Computed values

Co4Sc5Sb (P4/mmm); mBEEF; calculated band gap: 0.00 eV